Calculated properties

Calculations on tetragonal Y2NBi (P4/nmm) (+2% biaxial strain in the (110) plane) with r2SCAN+SOC yield a density of states within about 0.2 eV of the Fermi level of 0.066 states/eV per atom, an energy relative to the unstrained cell of 10.13 meV/atom and a mean in-plane stress, positive in tension of 3.305 GPa. With DFT-r2SCAN, we obtain for tetragonal RbIn4 (I4/mmm) a density of states within about 0.2 eV of the Fermi level of 0.309 states/eV per atom, a Drude plasma energy (mean over directions) of 4.543 eV, a Drude plasma energy (in the basal plane) of 5.234 eV, a Drude plasma energy (along c) of 2.670 eV, a resistivity times mean free path, ρλ (mean over directions) of 23.45 10⁻¹⁶ Ω m² and a resistivity times mean free path, ρλ (in the basal plane) of 17.94 10⁻¹⁶ Ω m². Calculations on rhombohedral Ga5N2As3 (R3m) (on the lattice of Ga5N2P3) with DFT-r2SCAN yield a density of states within about 0.2 eV of the Fermi level of 0.053 states/eV per atom. With mBEEF, we obtain for tetragonal Ag2CuSbTe4 (I-42m) (+2% uniaxial strain along [100]) a density of states within about 0.2 eV of the Fermi level of 0.378 states/eV per atom. Calculations on monoclinic ordered Hf0.5Ti0.5SeTe (P2/m) (+1% uniaxial strain along [010]) with r2SCAN-L yield a density of states within about 0.2 eV of the Fermi level of 0.242 states/eV per atom. Calculations on tetragonal HfRh4Zn2Al (P4/mmm) with WC yield a density of states within about 0.2 eV of the Fermi level of 0.218 states/eV per atom. With DFT-PBEsol, we obtain for monoclinic Zn3PdAg (C2/c) a density of states within about 0.2 eV of the Fermi level of 0.285 states/eV per atom. With DFT (LDA), we obtain for tetragonal Nb3IrPt2 (P4/mmm) a density of states within about 0.2 eV of the Fermi level of 0.650 states/eV per atom. With DFT-r2SCAN, we obtain for tetragonal Er2BiS2 (I4/mmm) a density of states within about 0.2 eV of the Fermi level of 1.922 states/eV per atom, a spin polarisation near the Fermi level of -96.21 % and a largest spin moment on one atom of 2.856 μB. With SCAN+rVV10, we obtain for trigonal NiCuSb2 (P-3m1) a density of states within about 0.2 eV of the Fermi level of 0.356 states/eV per atom and a mean Fermi velocity of 7.800 10⁵ m/s. Calculations on monoclinic Cu2VTeS3 (Cm) (+1.5% biaxial strain in the (001) plane, other dimensions held) with r2SCAN+D3(BJ) yield a density of states within about 0.2 eV of the Fermi level of 0.554 states/eV per atom, an energy relative to the unstrained cell of 3.051 meV/atom and a mean in-plane stress, positive in tension of 1.457 GPa. Calculations on tetragonal Hf3TaRh2 (P4/mmm) with vdW-DF2 yield a density of states within about 0.2 eV of the Fermi level of 0.735 states/eV per atom. Calculations on orthorhombic ordered GaP0.25Sb0.75 (Cmmm) with DFT-PBEsol yield a density of states within about 0.2 eV of the Fermi level of 0.495 states/eV per atom. With DFT-PBEsol, we obtain for tetragonal ordered Sn0.5Ge3.5C (I-4m2) (+2% biaxial strain in the (100) plane) (remark: doubtful) a density of states within about 0.2 eV of the Fermi level of 0.295 states/eV per atom. Calculations on tetragonal Pt2CoAl (P4/mmm) with HSE12 yield a density of states within about 0.2 eV of the Fermi level of 0.277 states/eV per atom, a spin polarisation near the Fermi level of -43.26 %, a shear modulus (Hill average) of 93.52 GPa, a Young's modulus (Hill average) of 243.5 GPa, an elastic constant C11 of 348.8 GPa and an elastic constant C12 of 98.46 GPa. With HSE12s, we obtain for SrTa2Pt2 (I4/mmm) a density of states within about 0.2 eV of the Fermi level of 0.413 states/eV per atom. Calculations on tetragonal RhIn2 (P4/mmm) (on the lattice of CoIn2) with DFT-r2SCAN yield a density of states within about 0.2 eV of the Fermi level of 0.409 states/eV per atom, a mean Fermi velocity of 8.451 10⁵ m/s, a Drude plasma energy (mean over directions) of 6.759 eV, a Drude plasma energy (in the basal plane) of 7.429 eV, a Drude plasma energy (along c) of 5.165 eV and a resistivity times mean free path, ρλ (mean over directions) of 10.20 10⁻¹⁶ Ω m². Calculations on hexagonal Hf3Sn (P63/mmc) with optB88-vdW yield a density of states within about 0.2 eV of the Fermi level of 0.782 states/eV per atom. With vdW-DF3-opt1, we obtain for orthorhombic ScRhPdCu (Pmmm) a density of states within about 0.2 eV of the Fermi level of 0.532 states/eV per atom and a mean Fermi velocity of 4.257 10⁵ m/s. With DFT-HSE06, we obtain for monoclinic CuZr2 (C2/m) a density of states within about 0.2 eV of the Fermi level of 0.700 states/eV per atom. With r2SCAN+SOC, we obtain for orthorhombic Mo4W3Al (Pmmm) a density of states within about 0.2 eV of the Fermi level of 0.736 states/eV per atom. With DFT-PBEsol, we obtain for tetragonal Hf2CrIn (P4/mmm) (+0.8% uniaxial strain along [100]) a density of states within about 0.2 eV of the Fermi level of 0.717 states/eV per atom, a mean Fermi velocity of 3.238 10⁵ m/s, an energy relative to the unstrained cell of 0.475 meV/atom and a uniaxial stress, positive in tension of 0.996 GPa. Calculations on orthorhombic Cu2GeS2Se (Imm2) (+0.5% biaxial strain in the (001) plane) with r2SCAN+D3(BJ)-ATM yield a density of states within about 0.2 eV of the Fermi level of 0.038 states/eV per atom, an energy relative to the unstrained cell of 0.287 meV/atom and a mean in-plane stress, positive in tension of 0.478 GPa. With DFT-r2SCAN, we obtain for LaAu2ZnAl2 (P-3m1) a density of states within about 0.2 eV of the Fermi level of 0.475 states/eV per atom, a Drude plasma energy (mean over directions) of 5.092 eV, a Drude plasma energy (in the basal plane) of 5.691 eV, a Drude plasma energy (along c) of 3.609 eV, a resistivity times mean free path, ρλ (mean over directions) of 12.78 10⁻¹⁶ Ω m² and a resistivity times mean free path, ρλ (in the basal plane) of 10.78 10⁻¹⁶ Ω m².